DFT results

trigonal In₂CS (P3m1) by HSE06 → calculated lowest direct bandgap 0.260 eV
orthorhombic ordered AlAs₀.₅Sb₀.₅ (Pmm2) by GGA-PBEsol → cell volume per atom 20 Å³/atom
CsCl-type thallous bromide by GGA-PBE → electron band mass 0.18 m_e; vs experimental value: electron mass 0.5 m_e (cubic, polaron)
YScAlN3 (Imm2), +3.6% uniaxial strain along [001], other dimensions held by PET-OMat-S (machine-learned potential) → E_strained − E_unstrained 17.43 meV/atom, uniaxial stress (+ tensile, − compressive) 12.59 GPa
tetragonal germanium oxide by GGA-PBEsol → hole effective mass (harmonic mean over directions) 1.274 m_e
monoclinic dicopper tin trisulfide (Cu₂SnS₃) (Cc), ε_biax = +2% in the (001) plane, all other strains zero by GGA-PBEsol → mean distance to the closest neighbouring atom 2.330 angstrom, shortest Cu nearest-neighbour distance 2.301 angstrom, distance from Cu to its farthest first-shell neighbor 2.338 angstrom
monoclinic ordered PbS₀.₉Se₀.₁ (C2/m) by GGA-PBEsol (remark: doubtful) → hole effective mass (harmonic mean over directions) 0.121 m_e
anti-bixbyite beryllium phosphide by r²SCAN → hole effective mass (harmonic mean over directions) 0.267 m_e
tetragonal ordered AuCl₀.₈Br₀.₂ (I4/mmm) by GGA-PBEsol (remark: without LO-TO splitting) → top zone-centre optical mode 274 1/cm
HgCdTe2 (P63mc) by GGA-PBE → cell volume per atom 37 Å³/atom
trigonal ordered Ga₀.₅Al₀.₅N (P3m1), +1.5% [11̄00] uniaxial strain, lateral dimensions fixed by GGA-PBEsol → mean distance to the closest neighbouring atom 1.917 angstrom, shortest Al nearest-neighbour distance 1.905 angstrom, distance from Al to its farthest first-shell neighbor 1.921 angstrom
rhombohedral Al₂YLaO₆ (R32), (0001) plane strained biaxially by -1.2% by HSE06@PBE → calculated band gap 6.6 eV